compound; symmetry; case; method; remark; result
OH-terminated α-cristobalite SiO₂(101) with 4.9 single Si-OH groups per nm²; -; "band of the O-H stretch of weakly hydrogen-bonded OH bonded to Si (the highest in wavenumber of 3 such; 2 modes per cell) at the reacting site after the step Zr-O-H* + HfCl4 → Zr-O-HfCl3* + HCl (earlier: ZrCl4 binds at O-H and loses Cl as HCl, then H2O replaces the grafted group's Cl with OH, releasing HCl (three times)), 1.6 nm² cell"; PBEsol; the product may have lower forms; mean length of the stretching bonds 0.978 Å
N₂H₄(ads) → NH₂NH(ads) + H(ads) on Mo(110) at a PF₃ precoverage of 3.6 nm⁻²; -; 1.12 nm² cell; harmonic transition-state theory on RPBE//rev-vdW-DF2; the barrier may be too high, as the path starts above the reactants' lowest state; "log10 of the forward rate constant in s⁻¹ (200 °C) 5.1; log10 of the forward rate constant in s⁻¹ (300 °C) 6.5; log10 of the forward rate constant in s⁻¹ (400 °C) 7.4; log10 of the backward rate constant in s⁻¹ (300 °C, per site at unit coverages) -3.8"
the reaction Hf(cyclo[CCHCHCHCH])Cp(NH)* → Hf(cyclo[CCHCHCHCH])(Cp)* + NH* on Hf/N-terminated HfN(100); -; -; optB88-vdW//rev-vdW-DF2; this method puts whole depositions too far uphill; reaction energy (each species adsorbed separately) 1.82 eV
zinc-blende InP; No. 216; complex formed by a substitutional Si impurity at the In site and a substitutional Mg impurity at the In site, charge 0, Cs symmetry, local vibrational mode: the 11th highest of 12 found about its light atoms, in a phonon gap; r2SCAN; "its lab check passed, but had no case like this; further local modes may be missing"; "isotope shift of the harmonic wavenumber (³⁰Si in place of ²⁸Si at the defect's Si) -0.7 cm-1; isotope shift of the harmonic wavenumber (²⁶Mg in place of ²⁴Mg at the defect's Mg) -2.0 cm-1"
freestanding (001)-oriented ZrO₂ thin film 6 cation layers thick, cut from the ferroelectric orthorhombic Pca2_1 phase; -; polar axis c, with 1 HCl taken up on each face per 27 Å² cell, faces named by its polarization as cut; r2SCAN+rVV10; "not checked against measurements; the film left that phase as it relaxed, and what it became depends on the search"; "excess stress per face along the cell's 5.06 Å edge (positive if tensile) -1.31 N/m; excess stress per face perpendicular to the cell's 5.06 Å edge (positive if tensile) -0.63 N/m; magnitude of the shear excess stress per face along the cell's 5.06 Å edge 1.31 N/m"
Si-Cl bond breaking on halogen-etched silicon with H2O as the attacking species (Si(SiH₃)₃-Cl cluster, aq.); -; 1 further explicit water, in pure water, direct path with no adduct; PBE0-D3(BJ)/SMD//B3LYP-D4; "this method missed its lab check; rough, as its top isn't a saddle; a lower path may exist"; "Gibbs energy barrier at 25 °C (largest rise from the reactants or any minimum reached first) 88.4 kJ/mol; log10 of the Eyring rate per bond in s⁻¹ (25 °C, in pure water) -2.7"
Si₂H₆/Si-terminated NbSi₂(101̄2) with an Br precoverage of 6.5 nm⁻²; -; 1.53 nm² cell; RPBE//rev-vdW-DF2; "the same calculation in rev-vdW-DF2 missed its lab check on clean surfaces; the surface itself rearranges; an adsorbed state may be short-lived"; adsorption energy (negative if bound) 0.23 eV
diamond cubic Si; -; Bi–vacancy pair, charge 0, spin 1/2, about Cs symmetry, nucleus: Si with 3 Si at 2.34 to 2.35 Å and 1 Bi at 2.71 Å, 4.52 Å from the atom with the most spin, mean of 2 alike; PBEsol on HSE06 geometries; "the ground state is unsure; may be spin-contaminated; the isotropic part lacks core polarization"; "isotropic ²⁹Si hyperfine coupling a -21.3 MHz; axial ²⁹Si hyperfine coupling b (A∥ = a + 2b) -6.00 MHz"
2H-AlN; -; substitutional Li impurity at the Al site, net spin 2 μB at charge 0 and 1 μB at charge -1; DD-r2SCAN; such values missed their lab check; "relaxation energy (charge 0, from the geometry of charge -1) 0.82 eV; Huang Rhys factor (charge 0, from the geometry of charge -1) 13; effective phonon energy (charge 0, along the 0/-1 configuration coordinate) 58 meV; relaxation energy (charge -1, from the geometry of charge 0) 0.89 eV; Huang Rhys factor (charge -1, from the geometry of charge 0) 13; effective phonon energy (charge -1, along the 0/-1 configuration coordinate) 64 meV"
clean rutile GeO₂ (110) surface; -; ordered monolayer of the phosphonic acid C18H39O3P (R-PO(OH)2 → RPO3H* + H*, R = octadecyl, H* on a surface anion); BEEF-vdW on rev-vdW-DF2 geometries; "not checked against measurements; sensitive to the slab's thickness; a small difference, which magnifies errors; at one density or more, not every molecule is bonded to the surface; at one density or more, protons moved, so the layer isn't quite the equation's product"; reaction energy per added molecule (on going from 3.74 to 4.20 per nm², negative if favourable) -2.4 eV
elementary step HI_ad → H_ad + I_ad on the Ru(0001) surface in the presence of 2.9 coadsorbed PF₃ per nm²; -; 1.02 nm² cell; harmonic transition-state theory on optB88-vdW//rev-vdW-DF2; "the same calculation in rev-vdW-DF2 missed its lab check on clean surfaces' barriers; the saddle is mainly another motion than the bond's breaking"; "log10 of the forward rate constant in s⁻¹ (200 °C) 12.5; log10 of the forward rate constant in s⁻¹ (300 °C) 12.5; log10 of the forward rate constant in s⁻¹ (400 °C) 12.6; log10 of the backward rate constant in s⁻¹ (300 °C, per site at unit coverages) -5.0"
LiF (100) surface; -; ligand transfer F* + Htfac → tfac* + HF (tfac = trifluoroacetylacetonate), which hands tfac to a top Li atom (originally bonded to 5 F), 1.18 nm² cell; rev-vdW-DF2//r2SCAN+rVV10; "r2SCAN+rVV10 missed its lab check on barriers; a higher saddle may lie on the way; a lower path may exist; the barrier may be largely the molecule's release from another site; the saddle may be that of another motion"; "activation barrier (from the adsorbed state) 1.85 eV; transition-state energy (relative to the separated reactants) 1.34 eV; reverse barrier (from the adsorbed products) 0.17 eV"